Within GGA-PBE, a (100) slab of rutile-type iridium dioxide (4.5 Å thick film) is found to have a density of states N(E) averaged over approximately EF ± 0.2 eV of 0.923 states/eV per atom.
A (0001) film of NbSi2 (about 9 Å thick, with Ta for the outermost Nb) was studied in GGA-PBEsol, where its density of states N(E) averaged over approximately EF ± 0.2 eV equals 0.767 states/eV per atom.
A (0001) slab of corundum-type vanadium trioxide in R-3c, rhombohedral (4.8 Å thick film) was studied in GGA-PBE, where its density of states N(E) averaged over approximately EF ± 0.2 eV equals 0.651 states/eV per atom, its electron spin polarization in an energy window around EF equals 97.19 % and its highest spin magnetic moment among all atomic sites equals 1.898 Bohr magnetons.
Within RPBE+U, a slab cut parallel to the (010) plane of TiSnO4 (t_film ≈ 10 Å, surface ∥ parent {110}_tet, Se replacing the outermost O) is found to have a density of states N(E) averaged over approximately EF ± 0.2 eV of 0.132 states/eV per atom.
A (110) slab of rock salt scandium monosulfide in Fm-3m, cubic (14.6 Å thick film) was studied in r²SCAN, where its density of states N(E) averaged over approximately EF ± 0.2 eV equals 0.553 states/eV per atom.
A sheet of AuSbS2 in P4mm (2 layers) was studied in PBE+D3(BJ), where its density of states N(E) averaged over approximately EF ± 0.2 eV equals 0.284 states/eV per atom.
Within r²SCAN, the (001) surface of MoSi2-type Au2Al in I4/mmm (17.4 Å film) is found to have a density of states N(E) averaged over approximately EF ± 0.2 eV of 0.258 states/eV per atom.
A (110) slab of CoNiSi4 in C2/m, monoclinic (10.8 Å thick film) was studied in GGA-PBE, where its density of states N(E) averaged over approximately EF ± 0.2 eV equals 0.420 states/eV per atom.
Within GGA-PBEsol, the (010) surface of PdNiSi2 in Pmc21 (5.8 Å film) is found to have a density of states N(E) averaged over approximately EF ± 0.2 eV of 0.539 states/eV per atom.
A slab cut parallel to the (001) plane of iron monosilicide (approx. thickness 9 Å, Ru instead of the outermost Fe) was studied in GGA-PBE, where its density of states N(E) averaged over approximately EF ± 0.2 eV equals 0.896 states/eV per atom, its electron spin polarization in an energy window around EF equals -43.58 % and its highest spin magnetic moment among all atomic sites equals 1.005 Bohr magnetons.
ordered RuP0.5Sb0.5 in Pmn21, orthorhombic was studied in GGA-PBEsol, where its density of states N(E) averaged over approximately EF ± 0.2 eV equals 0.545 states/eV per atom.
Within optB88-vdW, a (001) slab of gold in Fm-3m, cubic (8.2 Å thick film) is found to have a density of states N(E) averaged over approximately EF ± 0.2 eV of 0.291 states/eV per atom.